Si(100)-(2×1), with one H on each dimer atom, N atom (in C9H24HfN3; bonded to 2 C and Hf; one of 3 alike) of the adsorbed product of the step Si-H* + Hf(NEtMe)4 → Si-Hf(NEtMe)3* + HNEtMe, coverage 0.85 per nm² | PBEsol ΔSCF on r2SCAN+rVV10 geometries (remark: not checked against measurements; the product may have lower forms) | N 1s core-level shift relative to N bonded to 2 C and one Hf in gas-phase Hf(NEtMe)4 -0.03 eV
α-cristobalite SiO2(101) with 4.9 single silanols per nm², N atom (in a molecule with no bond to the surface; bonded to 2 C and Hf; accepting an H bond from O; one of 4 alike) of intact adsorbed Hf(NEt2)4, coverage 0.61 per nm² | PBEsol ΔSCF on r2SCAN+rVV10 geometries (remark: not checked against measurements; at best metastable, as a reacted form is lower) | N 1s binding-energy shift relative to gas-phase Hf(NEt2)4 (N bonded to 2 C and Hf) 0.25 eV
GaN with Si3N4 films on its polar faces, N atom (bonded to 1 H at 1.02 Å and 2 Si at 1.69 to 1.72 Å; 2.8 Å from the defect's centre; 2.8 Å into the amorphous Si3N4 from the interface at the Ga face (0001) of GaN) at an N dangling bond (backed by two Si and one Ga) (charge -1; 1.1 Å into the amorphous Si3N4 from the interface at the Ga face (0001) of GaN) in a stack | HSE06 ΔSCF (remark: atoms' shifts narrowly missed their lab check; one small model of the interface) | N 1s core-level shift (CLS) referenced to the same atom in the defect-free cell -0.82 eV
clean MgO(100) slab, N atom (bonded to 2 C and Sn) of intact adsorbed Sn(NMe2)4, 0.71 nm⁻² coverage | HSE06 ΔSCF on r2SCAN+rVV10 geometries (remark: not checked against measurements) | shift in N 1s binding energy from that of N bonded to 2 C and Sn in tetrakis(dimethylamido)tin(IV) vapour -1.26 eV